First-principles data

At the rev-vdW-DF2 level, an ordered monolayer of the aminosilane C6H17NSi (O-H* + R-SiMe2(NMe2) → O-SiMe2R* + HNMe2, R = ethyl) on 4H-SiC(0001), with one OH on each top Si atom (remark: not checked against measurements; on the hexagonally stacked one of this polytype's two terraces; a small difference, which magnifies errors) shows a differential reaction energy per molecule from 2.04 to 2.44 molecules/nm² (negative = favorable) of 1.1 eV and a differential reaction energy per molecule from 2.44 to 3.05 molecules/nm² (negative = favorable) of -1.3 eV.